Compound; Symmetry; Case; Functional; Remark; Result
diamond cubic Si; Fd-3m; vanadium (V, which isn't a vacancy) on Si's site, charge -1, spin 1, about Td symmetry, nucleus: Si with 4 Si at 2.34 to 2.36 Å, 3.88 Å from the atom with the most spin, mean of 12 alike; hybrid DFT (HSE06); -; "net unpaired spin inside the atomic Voronoi polyhedron 0.002 electrons; PAW-sphere s spin population of the atom 0.002 electrons; integrated p spin density inside the atomic PAW sphere 0.002 electrons; d-projected spin magnetization within the atom's PAW sphere -0.001 electrons"
4H-SiC; P63mc; vacancy of Si next to interstitial F, 4H polytype, charge -2, spin 1/2, on the quasi-cubic site of Si, about Cs symmetry, nucleus: Si with 4 C at 1.86 to 1.89 Å, 4.55 Å from the atom with the most spin, mean of 2 alike; PBEsol on HSE06 geometries; -; net unpaired spin inside the atomic Voronoi polyhedron 0.007 electrons
monoclinic HfO2; P21/c; Al on Hf's site next to interstitial F, charge -1, spin 1/2, about C1 symmetry, nucleus: Hf with 7 O at 2.06 to 2.36 Å and 1 F at 2.20 Å, 2.24 Å from the atom with the most spin; PBEsol on HSE06 geometries; this charge is never the stable one; net unpaired spin inside the atomic Voronoi polyhedron 0.000 electrons